Crystal; Space group; Case; Theory; Remark; Result
La2Ru3Fe; R-3m; Ca substituting for La, 1 in 8; PET-OMat-S (machine-learned potential); -; substitutional energy 0.7 eV
orthorhombic CuZnRhO4; Imma, No. 74; neutral Zn vacancy, 28-atom cell, μi = μi(pure element); MACE-MPA-0 (machine-learned potential); -; E_form 3.4 eV
dhcp FeH; P6_3/mmc, No. 194; (11-20) surface plane, 6.5-Å-thick slab; HISS; -; net magnetization 1.4 μB/atom
BaPd6Si4; P-6m2; neutral Si interstitial, 33-atom cell; r²SCAN+D3(BJ)+SOC; -; near-Fermi-level density of states (DOS, window half-width ≈ 0.4 eV) 0.375 states/eV per atom
rhombohedral AgInSe2; R-3m, No. 166; (11-20) surface plane, 9.9-Å-thick slab; DFT-HSE06; -; IP 5.2 eV
rhombohedral Cd5SSe3Te; R3m, No. 160; (11-20) surface plane, 8.6-Å-thick slab; PBEsol+D3; -; electron affinity (EA) 4.1 eV
tetragonal Mg2SnSiAs4; I-4, No. 82; (1 0 0) surface plane, 6.0-Å-thick slab; DFT-HSE06; -; calculated VBM–CBM gap 1.6 eV
HfGe2BiO8; -; film with its surfaces parallel to the (100) planes, approximately 10 Å thick; mBEEF; -; near-Fermi-level density of states (DOS, window half-width ≈ 0.2 eV) 0.199 states/eV per atom
tetragonal Pt8Sb; I4/mmm, No. 139; (1 1 0) surface plane, 11.9-Å-thick slab; SCAN+rVV10; doubtful: it includes the strain energy of another functional's geometry; surface energy per unit area 2.3 J/m^2
monoclinic Cd4ZnSe3S2; C2, No. 5; -; PET-OMat-S (machine-learned potential); -; average volume per atom 27 Å^3/atom
tetragonal Fe4RhPd4; I4/mmm, No. 139; neutral Pd vacancy, 27-atom cell, μi = μi(pure element); DFT-r2SCAN; -; E_form 1.8 eV
rhombohedral GaS; R-3m, No. 166; substitutional I impurity at the S site, 1/14 substitution; r²SCAN+rVV10; -; substitutional energy 2.5 eV